Relaxed structures from a DFT study of Fe on Al's site at the Al core of the 30° Shockley partial in AlAs (F-43m)

They can include metastable forms and reference structures, such as a clean host or a free molecule. Learned potentials proposed many of the starting structures, and made any amorphous part.

The defect in the dipole's cell (Al287As288Fe, net moment 5 μB), relaxed in r2SCAN:
576
Lattice="21.4726 -19.6914 0.9582 20.3661 19.6914 -0.876 0 0 16.0645" pbc="T T T"
As 12.512 9.423 -0.379
Al 14.849 10.236 -0.256
Al 28.769 10.233 -0.313
As 17.217 6.143 -0.207
As 24.186 6.13 -0.177
Al 26.498 6.944 -0.232
Al 19.542 6.953 -0.174
As 19.514 9.41 -0.187
As 26.465 9.401 -0.235
Al 21.835 10.223 -0.182
As 14.876 12.7 -0.232
Al 17.209 13.512 -0.152
Al 24.149 13.498 -0.176
Al 24.257 3.673 -0.121
As 21.835 12.682 -0.145
As 17.276 15.971 -0.058
As 24.171 15.957 -0.098
Al 15.238 0.418 0.037
Al 22.068 0.399 0.026
Al 19.608 16.806 -0.039
As 12.993 -0.46 0.126
Al 26.909 -2.864 0.22
As 31.698 -3.592 0.339
Al 13.015 -2.924 0.281
Al 10.744 -6.31 0.466
Al 31.662 -6.071 0.466
As 10.778 -3.898 0.471
As 8.401 -7.015 0.594
Al 6.103 -2.901 0.712
Fe 34.026 -2.818 0.828
As 6.151 -0.427 0.852
Al 3.912 0.445 0.959
As 41.282 -0.422 1.068
Al 38.982 0.411 1.134
As 4.237 2.888 1.208
As 34.238 -0.414 1.265
Al 6.597 3.689 1.273
As 6.655 6.15 1.373
Al 34.547 3.748 1.478
As 34.586 6.198 1.513
As 32.241 3.013 1.63
Al 9.001 6.94 1.553
Al 11.347 10.276 1.605
As 11.44 2.821 1.664
As 13.706 6.142 1.706
Al 29.955 7.005 1.657
As 29.938 9.452 1.677
As 9.598 -0.614 1.758
Al 13.763 3.683 1.782
Al 27.723 3.68 1.826
As 20.707 6.133 1.841
As 27.662 6.142 1.769
Al 23.025 6.947 1.831
Al 16.039 6.958 1.788
As 16.021 9.418 1.764
As 22.993 9.404 1.822
Al 18.351 10.23 1.819
Al 25.308 10.217 1.782
As 25.299 12.674 1.815
As 30.094 -0.429 1.919
As 18.457 2.862 1.89
As 25.419 2.857 1.891
Al 20.776 3.676 1.901
As 18.365 12.69 1.857
Al 20.688 13.509 1.874
Al 23.06 16.804 1.938
As 23.255 -0.422 2.036
Al 25.563 0.4 2.001
As 20.742 15.97 1.961
As 16.304 -0.414 2.1
Al 11.787 0.406 2.054
Al 18.608 0.409 2.052
As 18.762 -16.816 2.212
Al 21.076 -15.986 2.172
As 21.144 -13.525 2.248
Al 21.139 -6.149 2.249
As 21.079 -3.692 2.179
Al 16.438 -2.871 2.209
Al 23.397 -2.876 2.181
Al 16.527 -12.691 2.309
Al 23.466 -12.706 2.256
As 16.531 -10.235 2.333
As 23.491 -10.246 2.282
Al 18.844 -9.421 2.286
Al 25.819 -9.43 2.324
As 18.822 -6.964 2.268
As 25.812 -6.969 2.294
As 14.139 -3.707 2.308
As 28.106 -3.688 2.266
Al 30.439 -2.834 2.289
Al 32.231 0.662 2.305
Al 14.18 -6.167 2.351
Al 28.141 -6.146 2.362
Al 9.565 -3.016 2.398
As 30.497 -10.274 2.466
Al 11.894 -9.453 2.466
As 11.88 -7.004 2.498
As 32.838 -6.937 2.504
Al 7.24 -6.207 2.614
Al 35.179 -6.136 2.716
As 7.254 -3.755 2.67
Al 7.502 0.417 2.738
As 35.249 -3.669 2.8
Al 37.601 -2.881 2.92
As 2.845 -0.423 2.977
Al 0.553 0.42 3.036
As 37.822 -0.426 3.121
Al 35.525 0.394 3.234
As 7.819 2.827 3.266
As 35.67 2.87 3.452
Al 33.433 6.994 3.542
Al 10.189 3.595 3.605
As 10.182 6.079 3.59
As 12.512 9.422 3.637
Al 31.143 3.817 3.672
As 31.103 6.252 3.66
Al 12.511 6.946 3.692
Al 28.779 10.243 3.7
As 14.943 2.859 3.83
As 28.887 2.856 3.822
As 17.211 6.135 3.81
As 24.191 6.134 3.837
Al 19.538 6.95 3.843
Al 26.502 6.956 3.781
As 19.515 9.409 3.829
As 26.471 9.414 3.78
Al 14.846 10.242 3.758
Al 21.837 10.226 3.834
As 14.865 12.71 3.781
Al 24.164 13.508 3.84
As 21.947 2.857 3.918
Al 17.276 3.677 3.88
Al 24.256 3.676 3.892
As 21.847 12.688 3.87
Al 17.201 13.514 3.866
As 24.219 15.974 3.916
As 26.69 -0.424 4.042
Al 22.094 0.402 4.032
Al 28.994 0.378 3.961
As 17.265 15.973 3.969
Al 19.594 16.805 3.983
As 19.794 -0.419 4.052
Al 15.083 0.41 4.075
As 22.224 -16.81 4.174
Al 17.607 -15.99 4.235
Al 24.553 -15.981 4.182
As 17.607 -3.696 4.213
As 24.577 -3.697 4.21
Al 19.914 -2.874 4.178
Al 26.902 -2.871 4.241
As 12.746 -0.427 4.19
As 17.67 -13.526 4.303
As 24.628 -13.521 4.267
Al 19.985 -12.704 4.264
Al 26.961 -12.706 4.33
As 20.001 -10.243 4.292
As 26.996 -10.241 4.345
Al 22.322 -9.426 4.287
As 15.353 -6.975 4.343
As 22.306 -6.967 4.266
Al 17.662 -6.153 4.278
Al 24.631 -6.154 4.288
Al 12.957 -2.883 4.301
As 13.069 -10.255 4.443
Al 15.375 -9.43 4.353
Al 29.332 -9.421 4.449
As 29.346 -6.945 4.395
As 31.712 -3.587 4.375
Al 10.689 -6.15 4.49
Al 31.677 -6.075 4.483
As 10.645 -3.658 4.502
As 8.394 -6.994 4.609
Al 6.175 -2.899 4.724
Al 34.092 -2.849 4.823
As 6.438 -0.432 4.818
Al 4.097 0.414 4.946
Al 32.288 0.664 4.905
As 41.217 -0.422 5.098
Al 38.922 0.415 5.171
As 4.268 2.871 5.215
As 34.427 -0.443 5.268
Al 6.615 3.679 5.272
As 6.664 6.143 5.377
Al 34.569 3.758 5.484
As 34.593 6.205 5.534
Al 9.005 6.939 5.562
Al 11.346 10.271 5.621
As 11.396 2.791 5.705
As 32.281 2.998 5.653
As 13.694 6.124 5.726
Al 29.95 7.012 5.686
As 29.936 9.457 5.696
Al 13.74 3.658 5.808
Al 27.714 3.684 5.815
As 27.658 6.145 5.782
Al 16.03 6.949 5.802
Al 23.026 6.945 5.845
As 16.017 9.412 5.775
As 22.992 9.402 5.838
Al 18.348 10.226 5.833
Al 25.306 10.212 5.799
As 25.294 12.668 5.837
As 18.462 2.862 5.903
As 25.412 2.857 5.904
Al 20.78 3.676 5.916
As 20.709 6.133 5.856
As 18.366 12.686 5.868
Al 20.689 13.509 5.885
Al 23.066 16.809 5.939
As 30.276 -0.365 5.96
Al 18.622 0.409 6.035
Al 25.53 0.4 6.032
As 20.748 15.97 5.969
As 16.325 -0.421 6.053
As 23.232 -0.425 6.063
As 18.748 -16.814 6.231
Al 21.066 -15.984 6.191
As 21.077 -3.693 6.201
Al 16.438 -2.877 6.208
Al 23.394 -2.878 6.199
As 21.14 -13.523 6.265
Al 16.533 -12.686 6.327
Al 23.462 -12.698 6.273
As 23.492 -10.238 6.298
Al 18.846 -9.42 6.306
Al 25.821 -9.422 6.342
As 18.821 -6.963 6.29
As 25.82 -6.96 6.31
Al 21.137 -6.149 6.269
As 14.14 -3.714 6.285
As 28.125 -3.668 6.28
Al 30.455 -2.797 6.312
Al 11.656 0.392 6.272
As 16.533 -10.231 6.356
Al 11.894 -9.457 6.449
As 11.882 -7.01 6.444
Al 14.184 -6.172 6.351
Al 28.152 -6.132 6.378
As 30.497 -10.275 6.48
As 32.837 -6.942 6.526
Al 7.235 -6.219 6.642
Al 9.536 -3.012 6.635
As 7.231 -3.772 6.725
Al 35.18 -6.154 6.75
As 35.229 -3.693 6.858
Al 37.58 -2.877 6.943
As 2.873 -0.415 6.921
Al 0.575 0.421 7.005
Al 7.368 0.441 6.961
As 37.771 -0.419 7.178
As 9.54 -0.605 7.257
Al 35.47 0.435 7.313
As 7.78 2.861 7.304
As 35.665 2.894 7.478
Al 10.165 3.612 7.636
As 10.173 6.091 7.608
Al 33.426 7.004 7.558
Al 31.121 3.757 7.667
As 31.112 6.209 7.668
Al 12.507 6.947 7.708
As 12.512 9.421 7.653
Al 28.769 10.233 7.719
As 14.965 2.861 7.843
As 28.853 2.883 7.829
As 17.216 6.144 7.824
Al 26.498 6.944 7.8
As 19.513 9.41 7.845
As 26.465 9.401 7.797
Al 14.85 10.232 7.776
As 14.876 12.695 7.801
Al 29.029 0.433 7.914
As 21.945 2.855 7.936
Al 17.286 3.689 7.891
Al 24.257 3.673 7.91
As 24.186 6.13 7.855
Al 19.542 6.953 7.858
Al 21.834 10.223 7.85
As 21.834 12.682 7.887
Al 17.21 13.511 7.88
Al 24.148 13.498 7.857
As 24.171 15.957 7.935
As 26.727 -0.413 8.03
As 17.275 15.97 7.974
Al 19.608 16.806 7.995
As 19.758 -0.416 8.076
Al 15.238 0.418 8.069
Al 22.068 0.399 8.057
As 22.23 -16.811 8.181
Al 24.561 -15.984 8.186
As 17.589 -3.69 8.231
As 24.584 -3.691 8.224
Al 19.9 -2.871 8.195
As 12.993 -0.46 8.158
Al 17.608 -15.987 8.259
As 17.672 -13.524 8.322
As 24.63 -13.524 8.274
Al 19.985 -12.703 8.283
Al 26.966 -12.717 8.339
As 20.005 -10.242 8.308
Al 22.324 -9.425 8.304
As 22.311 -6.965 8.282
Al 17.65 -6.148 8.296
Al 24.635 -6.149 8.303
Al 13.015 -2.924 8.313
Al 26.909 -2.863 8.251
As 26.996 -10.249 8.359
Al 15.363 -9.425 8.371
As 15.337 -6.967 8.362
As 29.341 -6.951 8.412
As 31.692 -3.597 8.4
As 13.048 -10.231 8.46
Al 29.33 -9.427 8.464
Al 10.744 -6.31 8.498
Al 31.671 -6.082 8.503
As 10.779 -3.898 8.504
As 8.401 -7.016 8.626
Al 6.102 -2.901 8.745
Al 34.045 -2.819 8.861
As 6.151 -0.427 8.884
Al 3.912 0.445 8.992
As 41.281 -0.422 9.1
Al 38.981 0.411 9.166
As 4.237 2.888 9.241
As 34.215 -0.377 9.264
Al 6.596 3.689 9.305
As 6.654 6.149 9.405
Al 34.545 3.748 9.513
As 34.585 6.198 9.547
Al 8.999 6.938 9.585
Al 11.346 10.268 9.639
As 11.44 2.821 9.696
As 32.237 3.018 9.667
As 13.706 6.141 9.739
Al 29.955 7.005 9.69
As 29.938 9.452 9.709
As 9.598 -0.614 9.789
Al 13.763 3.682 9.815
As 27.662 6.142 9.801
Al 16.039 6.956 9.82
As 16.022 9.416 9.796
Al 25.308 10.216 9.814
As 25.299 12.673 9.847
As 18.457 2.862 9.922
As 25.419 2.857 9.923
Al 20.776 3.676 9.933
Al 27.723 3.68 9.859
As 20.707 6.133 9.873
Al 23.025 6.946 9.863
As 22.992 9.404 9.854
Al 18.35 10.23 9.852
As 18.364 12.69 9.889
Al 20.687 13.509 9.906
As 30.081 -0.429 9.951
Al 25.56 0.401 10.033
As 20.739 15.97 9.996
Al 23.058 16.803 9.971
As 16.304 -0.414 10.132
As 23.254 -0.422 10.067
Al 11.787 0.406 10.086
Al 18.608 0.41 10.084
As 18.76 -16.817 10.244
Al 21.075 -15.986 10.205
As 21.077 -3.692 10.21
Al 16.438 -2.871 10.241
Al 23.395 -2.876 10.211
As 21.143 -13.526 10.281
Al 16.527 -12.691 10.342
Al 23.466 -12.707 10.288
As 23.491 -10.246 10.314
Al 18.844 -9.422 10.319
As 18.821 -6.964 10.3
As 25.811 -6.971 10.326
Al 21.138 -6.149 10.281
As 14.139 -3.706 10.341
As 28.097 -3.69 10.299
Al 30.42 -2.832 10.337
Al 32.215 0.666 10.337
As 16.53 -10.235 10.366
Al 25.818 -9.431 10.357
Al 14.18 -6.167 10.384
Al 28.139 -6.147 10.396
Al 9.565 -3.016 10.43
As 30.495 -10.276 10.499
Al 11.894 -9.453 10.499
As 11.88 -7.004 10.53
As 32.839 -6.945 10.542
Al 7.24 -6.208 10.646
As 7.255 -3.756 10.702
Al 35.183 -6.158 10.758
Al 7.502 0.416 10.77
As 35.238 -3.698 10.852
Al 37.592 -2.887 10.948
As 2.844 -0.423 11.009
Al 0.552 0.419 11.068
As 37.82 -0.432 11.151
Al 35.518 0.371 11.255
As 7.819 2.826 11.299
As 35.665 2.854 11.48
Al 10.188 3.594 11.638
As 10.181 6.077 11.622
Al 33.432 6.992 11.576
Al 31.142 3.821 11.707
As 31.102 6.255 11.695
Al 12.511 6.943 11.725
As 12.512 9.418 11.671
Al 28.779 10.243 11.732
As 17.211 6.135 11.843
Al 26.503 6.956 11.813
As 26.471 9.413 11.812
Al 14.847 10.234 11.794
As 14.869 12.698 11.818
As 14.943 2.858 11.863
As 21.947 2.857 11.95
As 28.886 2.858 11.855
Al 17.276 3.677 11.912
Al 24.256 3.676 11.924
As 24.191 6.134 11.869
Al 19.538 6.949 11.875
As 19.515 9.409 11.861
Al 21.837 10.226 11.866
As 21.847 12.688 11.902
Al 17.201 13.511 11.9
Al 24.164 13.508 11.872
As 24.219 15.973 11.948
Al 28.99 0.38 11.995
As 17.254 15.971 12.001
Al 19.586 16.804 12.016
As 19.795 -0.419 12.085
As 26.686 -0.423 12.075
Al 15.084 0.41 12.108
Al 22.094 0.402 12.065
As 22.223 -16.811 12.207
Al 24.552 -15.982 12.215
As 17.607 -3.696 12.245
As 24.57 -3.698 12.241
Al 19.914 -2.874 12.211
As 12.746 -0.427 12.223
Al 17.6 -15.996 12.267
As 17.668 -13.53 12.335
As 24.627 -13.522 12.299
Al 19.982 -12.707 12.297
As 20 -10.245 12.324
Al 22.32 -9.428 12.319
As 22.304 -6.968 12.298
Al 17.662 -6.153 12.311
Al 24.629 -6.155 12.32
Al 12.957 -2.883 12.334
Al 26.891 -2.87 12.271
Al 26.96 -12.707 12.362
As 26.995 -10.242 12.378
Al 15.374 -9.43 12.386
As 15.353 -6.975 12.375
As 29.344 -6.947 12.427
As 31.703 -3.588 12.412
As 13.069 -10.256 12.476
Al 29.33 -9.423 12.482
Al 10.689 -6.15 12.522
Al 31.674 -6.077 12.517
As 10.645 -3.658 12.534
As 8.394 -6.994 12.641
Al 6.175 -2.899 12.756
Al 34.081 -2.853 12.87
As 6.438 -0.433 12.85
Al 32.282 0.661 12.927
Al 4.096 0.413 12.978
As 41.215 -0.424 13.13
Al 38.918 0.411 13.201
As 4.268 2.871 13.248
As 34.423 -0.445 13.299
Al 6.614 3.678 13.304
As 6.663 6.142 13.409
Al 34.568 3.747 13.514
As 34.594 6.197 13.566
Al 9.004 6.938 13.594
As 11.396 2.791 13.737
As 32.278 2.995 13.686
Al 29.949 7.014 13.719
As 29.936 9.458 13.729
Al 11.345 10.272 13.654
Al 13.74 3.657 13.841
Al 27.714 3.684 13.848
As 13.694 6.123 13.759
As 27.658 6.145 13.815
Al 16.03 6.947 13.836
As 16.018 9.409 13.811
Al 25.306 10.212 13.831
As 18.463 2.862 13.935
As 25.411 2.857 13.937
Al 20.78 3.676 13.948
As 20.709 6.133 13.888
Al 23.026 6.945 13.878
As 22.992 9.402 13.87
Al 18.348 10.226 13.866
As 18.366 12.686 13.901
As 25.294 12.668 13.869
Al 20.689 13.508 13.917
As 30.272 -0.368 13.99
As 20.747 15.969 13.999
Al 23.065 16.809 13.971
As 16.325 -0.421 14.085
As 23.232 -0.425 14.097
Al 18.623 0.409 14.068
Al 25.531 0.4 14.066
Al 21.062 -15.986 14.222
As 21.075 -3.693 14.234
Al 16.438 -2.877 14.241
Al 23.392 -2.878 14.233
As 18.745 -16.817 14.261
As 21.138 -13.525 14.297
Al 23.46 -12.7 14.305
As 23.49 -10.24 14.33
Al 18.845 -9.421 14.338
As 18.82 -6.964 14.323
As 25.816 -6.962 14.342
Al 21.137 -6.15 14.301
As 14.14 -3.714 14.318
As 28.11 -3.671 14.307
Al 30.436 -2.802 14.347
Al 11.656 0.392 14.305
Al 16.532 -12.689 14.358
As 16.532 -10.233 14.388
Al 25.819 -9.424 14.375
Al 14.184 -6.172 14.383
Al 28.147 -6.134 14.41
As 30.497 -10.277 14.512
Al 11.893 -9.457 14.482
As 11.882 -7.01 14.476
As 32.835 -6.942 14.559
Al 7.235 -6.219 14.674
Al 9.536 -3.012 14.667
Al 35.178 -6.154 14.78
As 7.231 -3.772 14.756
As 35.212 -3.696 14.909
Al 37.568 -2.88 14.981
As 2.872 -0.415 14.953
Al 0.573 0.42 15.036
Al 7.368 0.441 14.993
As 37.773 -0.423 15.211
As 9.54 -0.605 15.289
As 7.781 2.861 15.336
Al 35.469 0.416 15.352
As 35.662 2.881 15.511
As 10.174 6.091 15.64
Al 33.427 7.002 15.588
Al 10.166 3.613 15.668
Al 31.121 3.757 15.696
As 31.112 6.209 15.701
Al 12.508 6.949 15.741
Al 29.034 0.433 15.947
As 14.966 2.861 15.875
As 28.853 2.883 15.862
Al 17.286 3.689 15.924
As 21.945 2.855 15.969
As 19.758 -0.416 16.109
As 26.731 -0.413 16.064
As 22.23 -16.811 16.213
Al 24.56 -15.984 16.218
Al 19.9 -2.872 16.228
Al 17.605 -15.993 16.291
As 24.63 -13.524 16.306
Al 19.983 -12.705 16.315
As 20.004 -10.244 16.341
Al 22.323 -9.426 16.337
As 22.31 -6.966 16.314
Al 17.65 -6.149 16.328
Al 24.635 -6.15 16.336
As 17.589 -3.69 16.264
As 24.583 -3.691 16.257
As 17.67 -13.528 16.354
Al 26.965 -12.717 16.371
As 26.995 -10.251 16.391
Al 15.363 -9.425 16.403
As 15.337 -6.967 16.395
As 29.337 -6.954 16.442
As 13.049 -10.233 16.491
Al 29.329 -9.429 16.496
